We ran PBE on HfPd (#63) (lattice parameters set to HfAl values) and found that its average DOS within approximately ±0.2 eV of the Fermi level is 0.589 states/eV per atom and its Fermi-surface average of v_F is 3.305 10⁵ m/s.

When CaCdZnSb2 (#156) (+2% isotropic strain within the (0001) plane) is calculated with PBE, the average DOS within approximately ±0.2 eV of the Fermi level is 0.059 states/eV per atom, the E_strain is 5.326 meV per atom and the ⟨σ_∥⟩ (tension positive) is 1.560 GPa.

When TiW (#65) (+3% isotropic strain within the (010) plane) is calculated with vdW-DF-cx, the average DOS within approximately ±0.2 eV of the Fermi level is 1.544 states/eV per atom and the Fermi-surface average of v_F is 3.714 10⁵ m/s.

When Ta3W2Ru5 (#10) (+2% (001) biaxial strain, out-of-plane dimension fixed) is calculated with r²SCAN, the average DOS within approximately ±0.2 eV of the Fermi level is 0.574 states/eV per atom.

We ran PBE on CaOsO2Se (P4/mmm) (at 9 GPa) (remark: doubtful) and found that its average DOS within approximately ±0.2 eV of the Fermi level is 0.435 states/eV per atom.

We ran PBE on ZrTi2N3 (#164) (-3% isotropic strain within the (0001) plane) and found that its average DOS within approximately ±0.2 eV of the Fermi level is 0.355 states/eV per atom.

We ran LDA+SOC on WC-type NbN (P-6m2) (+2% uniaxial strain along [0001], other dimensions held) and found that its average DOS within approximately ±0.2 eV of the Fermi level is 0.110 states/eV per atom.

We ran PBE+D3(BJ) on InAlSb2 (Amm2) (remark: doubtful: it relaxed to a cell whose proportions differ from the given one's by over 8%) and found that its average DOS within approximately ±0.2 eV of the Fermi level is 0.352 states/eV per atom.

When AuAg2Pd2 (Aea2) is calculated with PBE, the average DOS within approximately ±0.2 eV of the Fermi level is 0.423 states/eV per atom.

We ran WC on MnMoGe2 (#4) and found that its average DOS within approximately ±0.2 eV of the Fermi level is 0.608 states/eV per atom, its electron spin polarization in an energy window around E_F is 1.91 % and its maximum site-projected spin moment is 2.507 Bohr magnetons.

We ran MS2 on Cu2CdGeO4 (I4mm) and found that its average DOS within approximately ±0.2 eV of the Fermi level is 0.377 states/eV per atom.

When RuCoNiSi6 (#156) (shear strain of +4.5% between the [0001] and [1-100] directions) is calculated with revPBE, the average DOS within approximately ±0.2 eV of the Fermi level is 0.366 states/eV per atom.

We ran WC on RuCuAl4 (#123) and found that its average DOS within approximately ±0.2 eV of the Fermi level is 0.345 states/eV per atom.

When tetragonal diplatinum silicide (+3.6% isotropic strain within the (110) plane) is calculated with LDA+SOC, the average DOS within approximately ±0.2 eV of the Fermi level is 0.276 states/eV per atom and the Fermi-surface average of v_F is 9.357 10⁵ m/s.

We ran r2SCAN+rVV10 on RhCo3Pt (#160) and found that its average DOS within approximately ±0.2 eV of the Fermi level is 0.861 states/eV per atom, its electron spin polarization in an energy window around E_F is -55.87 % and its maximum site-projected spin moment is 2.051 Bohr magnetons.

We ran rSCAN on ordered WSi1.5Ge0.5 (#38) (+2.4% isotropic strain within the (001) plane) and found that its average DOS within approximately ±0.2 eV of the Fermi level is 0.095 states/eV per atom.